compound	system	theory	remark	result
α-cristobalite SiO2(101) with 4.9 single silanols per nm²	band of the rock of CH3 bonded to N (mixed with the antisymmetric deformation of CH3 bonded to N; the highest in wavenumber of 3 such; 3 modes per cell) at the reacting site after the step Zn-O-H* + Hf(NMe2)4 → Zn-O-Hf(NMe2)3* + HNMe2 (earlier: ZnMe2 binds at O-H and loses Me as CH4, then H2O replaces the grafted group's Me with OH, releasing CH4), 1.6 nm² cell	r2SCAN+rVV10	such values missed their lab check in r2SCAN+rVV10; the product may have lower forms	harmonic wavenumber (intensity-weighted mean) 1277 cm-1
hydroxylated (0001) surface of α-Al$_2$O$_3$ at a bridging OH coverage of 15.3 nm⁻²	band of the bend of OH bonded to two Al (mixed with the rock of CH3 bonded to Al; the 4th highest in wavenumber of 4 such; one mode per cell) at the reacting site after the step O-SiMe3* + AlMe3 → O-AlMe2* + SiMe4 (earlier: SiMe3(NMe2) binds at O-H and loses NMe2 as HNMe2), 1.4 nm² per periodic cell	r2SCAN+rVV10	such values missed their lab check in r2SCAN+rVV10; the product may have lower forms; less sure, as it couples to atoms that were held	harmonic wavenumber 650 cm-1